[r²SCAN] Mn3GeSn2 in P6/mmm, Mg substituting for Sn, 1 in 12: lattice parameter a = 5.192 Å, lattice constant c = 4.629 Å, mean dopant-site bond length (CN = 9) = 2.826 Å, per-atom volume change ΔV/V_0 = -0.147 %
[GGA-PBEsol] Ba2CoPtO6 in I4/mmm, no. 139, Pd(Pt), 1 in every 4 substituted (remark: not the ground state): lattice parameter a = 5.623 Å, lattice constant c = 7.952 Å, mean dopant-site bond length (CN = 6) = 2.050 Å, per-atom volume change ΔV/V_0 = -0.253 %
[r²SCAN] SnC in P3m1, no. 156: lattice parameter a = 3.569 Å, lattice constant c = 14.59 Å
[r²SCAN] Hf3Sb in P1, no. 1, As(Sb), 1 in every 8 substituted: lattice parameter a = 5.625 Å, b lattice parameter = 8.406 Å, lattice constant c = 8.377 Å, mean dopant-site bond length (CN = 9) = 2.845 Å, per-atom volume change ΔV/V_0 = -1.246 %
[r²SCAN] PbSe2 in I4/mcm, no. 140, Zr(Pb), 1 in every 8 substituted: lattice parameter a = 6.431 Å, lattice constant c = 7.671 Å, mean dopant-site bond length (CN = 8) = 2.847 Å, per-atom volume change ΔV/V_0 = -3.097 %
[r²SCAN] Co2HfSi2 in I4/mmm, no. 139, Cu(Si), 1 in every 10 substituted: lattice parameter a = 3.712 Å, lattice constant c = 9.513 Å, mean dopant-site bond length (CN = 5) = 2.312 Å, per-atom volume change ΔV/V_0 = 0.301 %
[r²SCAN] Ag6ZnSn2 in Immm, no. 71: lattice parameter a = 3.088 Å, b lattice parameter = 8.033 Å, lattice constant c = 14.05 Å
[r2SCAN+D3(BJ)] Mo2ReS5Te in Cm, Bi substituting for Te, 1 in 4: lattice parameter a = 16.92 Å, b lattice parameter = 3.199 Å, lattice constant c = 6.662 Å, mean dopant-site bond length (CN = 3) = 2.843 Å, per-atom volume change ΔV/V_0 = 0.457 %